Within r2SCAN+rVV10 with HSE06 band edges, O on Cl's site in Cs5Nb2S4Cl9 in Immm (site 8l at 0 0.25 0.13) is found to have a zero-phonon energy for electron capture at a centre of charge 0 of 1.57 eV, a Franck-Condon shift dFC for capture of an electron by a center of charge 0 of 0.61 eV, a mean phonon energy Eph for capture of an electron by the 0 charge state of 30 meV, a Huang–Rhys factor (lower bound) for electron capture in the 0 charge state of 20.0, a classical energy barrier to non-radiative electron capture by the defect in charge state 0 of 0.38 eV and a peak photon energy emitted if electron capture by the 0 charge state is radiative of 0.96 eV.

Within r²SCAN, a random alloy of Cu2ZnSiSe0.417S3.583 in Pmn21 is found to have a V/N of 18.2 Å³ per atom.

Within r2SCAN with HSE06 band edges, a Zr-for-Y substitution (ZrY) in YAP (yttrium orthoaluminate) (in the growth that favours it most) is found to have an energy of formation for net charge +1 with the electron chemical potential at the VBM of -3.46 eV, an energy of formation for net charge 0 with the electron chemical potential at the VBM of 2.07 eV, an energy of formation for net charge -1 with the electron chemical potential at the VBM of 8.46 eV, an energy of formation for net charge -2 with the electron chemical potential at the VBM of 15.59 eV and an energy of formation for net charge -3 with the electron chemical potential at the VBM of 23.14 eV.

Within HSE, a vacant O site (VO) in BaBi2O4 in C2/m (site 4i at 0.34 0 0.58) is found to have an E(0/2+) - E_VBM of 2.42 eV and an E_CBM - E(0/2+) of 1.30 eV.

a (210)-oriented HgMg3Te4 surface in P-43m (outermost layer half a layer of Mg, subsurface half a layer of Te, Mg (out of MgHg) and 2 Te, from the bulk band edges) was studied in r2SCAN+rVV10, where its IP equals 6.19 eV.

Within r2SCAN with HSE06 band edges, a C-for-Ge substitution (CGe) in Ge7Si9 in Pm (site 1b at 0.38 0.5 1.0, in the growth that favours it most) is found to have an energy of formation for net charge 0 with the electron chemical potential at the VBM of 2.40 eV.

Within HSE, a Ta-for-Hf substitution (TaHf) in ferroelectric orthorhombic hafnium oxide is found to have an E(0/1+) - E_VBM of 4.66 eV, an E_CBM - E(0/1+) of 1.42 eV, an E(1-/0) - E_VBM of 5.16 eV and an E_CBM - E(1-/0) of 0.93 eV.

Within r²SCAN, a H–N defect pair (H_i–N_O) in θ-alumina in C2/m is found to have a binding energy Eb (positive means attraction) for N_O^{1+} + H_i^{1+} → (N_O-H_i)^{2+} of -0.30 eV, a binding energy Eb (positive means attraction) for N_O^{1-} + H_i^{1+} → (N_O-H_i)^{0} of 2.19 eV and a binding energy Eb (positive means attraction) for N_O^{1-} + H_i^{1-} → (N_O-H_i)^{2-} of -0.79 eV.

An Al-for-Mg substitution (AlMg) in B2C2Mg in Cmce (site 8d at 0.15 0 0, in the growth that favours it most) was studied in r2SCAN with HSE06 band edges, where its formation energy ΔEf with the Fermi level at the center of the bandgap equals 0.48 eV.

a (100)-oriented Ag3Se4Ti surface in P-43m (outermost layer half a layer of Ag, subsurface 2 Se) was studied in r2SCAN+rVV10, where its directionally averaged tensile surface stress equals 0.4 N/m.

An Er-for-Ca substitution (ErCa) in Bi2Ca2Se5 in P-3m1 was studied in HSE (remark: 4f levels left out), where its E(0/1+) - E_VBM equals 1.44 eV and its E_CBM - E(0/1+) equals 0.00 eV.

A N-for-Te substitution (NTe) in AgGaSeTe in Cc was studied in r2SCAN+rVV10 with HSE06 band edges, where its E(1-/0) - E_VBM equals 0.03 eV and its E_CBM - E(1-/0) equals 1.26 eV.

A native Cd interstitial (Cd_i) in Cd3HgS4 in P-43m was studied in r2SCAN+rVV10 with HSE06 band edges (remark: further charges may be stable), where its E(1+/2+) - E_VBM equals 1.61 eV, its E_CBM - E(1+/2+) equals 0.06 eV, its E(0/1+) - E_VBM equals 1.65 eV and its E_CBM - E(0/1+) equals 0.01 eV.

Within r²SCAN, a (101)-oriented KMgP surface in P4/nmm (outermost layer K, subsurface Mg) is found to have an outward shift δz of outer K atoms with respect to mid-slab of -0.05 Å.

Within r²SCAN, a (001)-oriented orthorhombic barium germanate surface (outermost layer O, subsurface Ba) is found to have a γ_surf of 0.42 J m-2.

Within r2SCAN with HSE06 band edges, O2ScSeY in P21/m is found to have a p-type pinning energy E_pin(p) − E_VBM of 0.32 eV and an n-type Fermi-level limit below the conduction band edge of -0.26 eV.